Computed values

WC-type RuB, vanadium atom occupying a ruthenium lattice site, 1 in 18 by r2SCAN → cell length a 2.856 angstrom, lattice parameter c 2.846 angstrom, average bond length at the dopant site (6 nearest neighbors) 2.205 angstrom, ΔV/V (per-atom volumes) 0.019 %